Relaxed structures from a DFT study of cleavage through a sheet of Cr on Mo sites in the (100) plane of Mo (Im-3m); 2.52 Cr per nm² or 1 per 4 primitive cells of the plane, neutral cell, cut between atomic planes 1.58 Å apart

They can include metastable forms, forms that only their symmetry keeps from distorting, and reference structures, such as a clean host or a free molecule. Many lattices were held, and may come from another functional. Learned potentials proposed many of the starting structures, and made any amorphous part.

A slab (1 Cr and 39 Mo atoms, net moment 4.7 μB), relaxed in r2SCAN with the first 8 atoms held:
40
Lattice="6.3028 0 0 0 6.3028 0 0 0 26.7" pbc="T T F"
Mo 1.576 1.575 12.553
Mo 4.727 1.575 12.553
Mo 1.576 4.727 12.553
Mo 4.727 4.727 12.553
Mo 0 0 14.128
Mo 3.152 0 14.128
Mo 0 3.151 14.128
Mo 3.152 3.151 14.128
Mo 1.4 1.4 6.364
Mo 4.899 1.745 6.364
Mo 4.553 4.553 6.366
Mo 1.746 4.899 6.364
Mo 3.159 0.007 7.797
Mo 3.139 3.138 7.796
Mo 0.008 3.159 7.797
Mo 6.292 6.291 7.8
Mo 1.572 1.571 9.406
Mo 4.729 1.576 9.407
Mo 1.577 4.728 9.407
Mo 4.723 4.722 9.408
Mo 3.148 3.148 10.959
Mo 6.301 3.15 10.962
Mo 3.15 6.3 10.962
Mo 6.301 6.3 10.969
Mo 1.581 1.581 15.723
Mo 4.727 1.576 15.719
Mo 1.577 4.726 15.719
Mo 4.727 4.727 15.717
Mo 0 0 17.256
Mo 3.157 0.001 17.255
Mo 0.001 3.156 17.255
Mo 3.153 3.153 17.307
Mo 1.561 1.561 18.899
Mo 4.747 1.559 18.894
Mo 1.56 4.747 18.894
Mo 4.746 4.745 18.889
Mo 3.164 0.056 20.246
Mo 0.057 3.164 20.246
Mo 6.241 6.241 20.266
Cr 3.16 3.159 20.44

A periodic cell of the crystal with a sheet of the guest (CrMo39, net moment 0.6 μB), relaxed in r2SCAN with its height free:
{"group": "P4/mmm", "cell": {"a": 6.303, "c": 15.719}, "sites": [["Cr", "1d", 0.5, 0.5, 0.5], ["Mo", "1b", 0, 0, 0.5], ["Mo", "2e", 0, 0.5, 0.5], ["Mo", "2g", 0, 0, 0.1003], ["Mo", "2g", 0, 0, 0.3005], ["Mo", "2h", 0.5, 0.5, 0.1006], ["Mo", "2h", 0.5, 0.5, 0.3019], ["Mo", "4i", 0, 0.5, 0.1002], ["Mo", "4i", 0, 0.5, 0.3007], ["Mo", "4j", 0.2501, 0.2501, 0], ["Mo", "8r", 0.25, 0.25, 0.2005], ["Mo", "8r", 0.2509, 0.2509, 0.4007]]}
